Computed values

Compound, Symmetry, Method, Estimated depth of Ce³⁺'s 5d level below the conduction band [eV]
melilite-type Sr2MgSi2O7, -, "r2SCAN+U, at the ground state's structure", 0.73
Sr6YAl(BO3)6, #148, "r2SCAN+U, at the ground state's structure", 1.27
Li2BaSiS4, #121, "r2SCAN+U, at the ground state's structure", 0.74
Ca2Lu2Si2O9, #14, "PBEsol, at the ground state's structure", 0.43